First-principles data

The (100) surface plane of tetragonal Ni6SbTe2 (I4mm) (d_slab = 7.5 Å) was studied in HSE06, where its electronic density of states near the Fermi level (within about 0.2 eV) equals 0.484 states/eV per atom.
Within r2SCAN, a free-standing 2D crystal of FeNb2S6 is found to have an electron work function of 5.61 eV.
monoclinic Sn5S6 (C2/m) was studied in optB86b-vdW (remark: doubtful: it includes the strain energy of another functional's geometry), where its E_f equals -0.55 eV atom⁻¹.
The (100) surface plane of tetragonal Hf2CrSi2 (P4/mbm) (d_slab = 12.8 Å) was studied in PBEsol, where its electronic density of states near the Fermi level (within about 0.2 eV) equals 0.561 states/eV per atom, its near-EF spin polarization equals -15.78 % and its largest local magnetic moment (spin contribution) equals 2.097 μ_B.
Si substituting for Sb (site 1 of 3) in GaAl5As3Sb3 (Pmm2) (1 in 6) was studied in LDA (remark: doubtful: it includes the strain energy of another functional's geometry), where its substitution energy E_sub equals 1.00 eV.
A (001) film of CdHfF6 (about 8 Å thick, with Cl for the outermost F) was studied in HSE12s, where its calculated VBM–CBM gap equals 5.53 eV.
Within HISS, the (001) surface plane of tetragonal Ba2TaO4 (I4/mmm) (d_slab = 19.9 Å) (remark: doubtful) is found to have an electron work function of 2.58 eV.
Within PBEsol, tetragonal Hf5Fe4Al (P4/mmm) is found to have a lattice parameter a of 3.115 angstrom and a lattice constant c of 16.07 angstrom.
Neutral interstitial hydrogen in triclinic Y6SnP2S3 (P-1) (relative to the pure elements, supercell of 36 atoms) was studied in HSE06 (remark: doubtful: it includes the strain energy of another functional's geometry), where its formation energy E_f equals 0.53 eV.
Within PBEsol, orthorhombic BaCa3Ge2 (Pmc2_1) is found to have an E_f of -0.62 eV atom⁻¹.
A neutral missing strontium atom in tetragonal Sr2Au3Zn4Al (P-4m2) (relative to the pure elements, supercell of 30 atoms) was studied in r2SCAN+SOC (remark: doubtful: it includes the strain energy of another functional's geometry), where its formation energy E_f equals 3.08 eV.
Within PBEsol, the (11-20) surface of ZnGaAsS (R3m) (9.8 Å film) is found to have an ionization potential (IP) of 5.39 eV.